According to r2SCAN+rVV10, a Pca2_1 ZrO2 (111) slab in vacuum (5 cation layers) (polar c axis, -1.5% in-plane biaxial strain, 1 OH⁻ on the P+ face and 1 H⁺ on the P− face per 44 Å²) (remark: not checked against measurements; sensitive to the arrangement of H; the k-mesh can miss a band edge) has a χ (bulk CBM, P⁺ surface) of 2.38 eV and an E_vac − E_CBM(bulk) at the negative polar face of 2.16 eV.